[r²SCAN] Sr2RhO3 in #71, As_i: lattice volume expansion due to a single arsenic interstitial = 23.3 Å^3, change in total magnetic moment of the cell on adding one As atom = 9 μB
[r²SCAN] Ca2ScO3 in #71, As_i: lattice volume expansion due to a single arsenic interstitial = 50.0 Å^3, change in total magnetic moment of the cell on adding one As atom = 0.00 μB
[r²SCAN] Pt2Te in #194, As_i: lattice volume expansion due to a single arsenic interstitial = 30.0 Å^3, change in total magnetic moment of the cell on adding one As atom = 0.00 μB